Computed values

formula  symmetry  functional  heat of formation [eV/atom]
orthorhombic La2BN3  #63  r2SCAN  -1.49